## antiperovskite Sr3SnO, -1% biaxial strain in the (001) plane
LDA results
strain energy Es: 1.928 meV/atom
average in-plane stress (tensile positive): -1.269 GPa

## Cd1 Hg2 S2 Se1 (R3m), -2.25% biaxial strain in the (0001) plane, other dimensions held
WC results
strain energy Es: 12.00 meV/atom
average in-plane stress (tensile positive): -3.354 GPa

## Bi2 I1 In1 S4 (C2/m), +3% biaxial strain in the (001) plane
PET-MAD-S 1.6 (machine-learned potential) results
strain energy Es: 11.28 meV/atom
average in-plane stress (tensile positive): 2.145 GPa

## Ti2FeCo2 intermetallic (Immm), -2% uniaxial strain along [001]
EAM (force field) results
strain energy Es: 2.504 meV/atom
uniaxial stress (+ tensile, − compressive): -2.789 GPa

## Fe2PtAl3 intermetallic (P4/mmm), +1% uniaxial strain along [100]
r²SCAN results
remark: doubtful: the k-mesh, or the interpolation on it, may be too coarse
strain energy Es: -0.242 meV/atom
uniaxial stress (+ tensile, − compressive): -0.236 GPa

## molybdenum selenide MoSe2 (P21/m), -1.2% biaxial strain in the (001) plane
rev-vdW-DF2 results
strain energy Es: 3.604 meV/atom
average in-plane stress (tensile positive): -2.233 GPa

## CaGeO3 wollastonite (P-1), +2.4% biaxial strain in the (001) plane, other dimensions held
rigid-ion Morse (force field) results
strain energy Es: 9.629 meV/atom
average in-plane stress (tensile positive): 4.242 GPa

## tin oxide SnO2 (Fd-3m), -2.4% uniaxial strain along [110]
BLYP results
strain energy Es: 3.704 meV/atom
uniaxial stress (+ tensile, − compressive): -3.021 GPa